Computed values

- strontium platinum aluminum germanide (Sr2Pt4AlGe3) (space group No. 115), In dopant on a Ge site (In_Ge) (4-fold site), 1 in every 12 substituted: HSE energy of substitution 0.26 eV
- copper zinc tin oxide (Cu2ZnSnO4) (space group No. 12), Al dopant on a Zn site (Al_Zn), 1 in every 4 substituted: r²SCAN energy of substitution -2.63 eV
- yttrium copper selenide (YCuSe2) (space group No. 14), Hf dopant on an Y site (Hf_Y), 1 in every 8 substituted: r2SCAN+SOC (remark: doubtful: it includes the strain energy of another functional's geometry) energy of substitution 3.02 eV
- SrMgSc2Au4 intermetallic (space group No. 166), W dopant on a Sc site (W_Sc), 1 in every 8 substituted: HSE energy of substitution 4.14 eV
- Cu2NiAsS4 (space group No. 121), Cd dopant on a Ni site (Cd_Ni), 1 in every 4 substituted: GGA-PBEsol energy of substitution -0.17 eV
- Pb8STe7 (space group No. 2), In dopant on a Pb site (In_Pb) (site 2 of 4), 1 in every 16 substituted: PET-OMat-S (machine-learned potential) energy of substitution 0.28 eV
- ditungsten carbide (space group No. 60), Mo dopant on a W site (Mo_W), 1 in every 16 substituted: SevenNet-0 (machine-learned potential) energy of substitution -0.15 eV
- PtCoO2 delafossite, Ga dopant on a Pt site (Ga_Pt), 1 in every 7 substituted: GGA-PBEsol energy of substitution -1.43 eV